Computed values

[LDA] Ca2Ni3CuGa4 [P-4m2], neutral Ni vacancy (5-fold site), 30-atom cell: density of states within about 0.4 eV of the Fermi level = 0.564 states/eV per atom
[GFN1-xTB (tight binding)] GeSi4C [Imm2], neutral C-on-Si antisite (next to 1 Ge and 3 Si), 30-atom cell: density of states within about 0.4 eV of the Fermi level = 0.060 states/eV per atom
[r2SCAN+SOC] Ca2AgAl7 [P-4m2], Cu substituting for Ag, 1 in 4: density of states within about 0.4 eV of the Fermi level = 0.235 states/eV per atom
[rMS-RPBEl] Zr8C5N3 [R-3m], point defect P_C (site 1 of 3), dopant: P, 20%: density of states within about 0.4 eV of the Fermi level = 0.265 states/eV per atom
[GGA-PBEsol] ZnV2O4 [I4_1/amd], point defect Pd_Zn, 1 of 4 replaced (remark: not the ground state): density of states within about 0.4 eV of the Fermi level = 0.661 states/eV per atom, spin polarisation near the Fermi level = 76.03 %, net spin moment of the cell = 13.64 μB, largest spin moment on one atom = 1.427 μB
[WC] PtAuAl4 [P4/mmm], point defect Pb_Al, 1 of 16 replaced: density of states within about 0.4 eV of the Fermi level = 0.354 states/eV per atom
[r²SCAN] Zr2PbO2 [I4/mmm], neutral point defect B_i, 25 atoms/cell: density of states within about 0.4 eV of the Fermi level = 0.289 states/eV per atom
[r²SCAN] Ba4In2O [P2_1/m], point defect C_O, 1 of 4 replaced: density of states within about 0.4 eV of the Fermi level = 0.739 states/eV per atom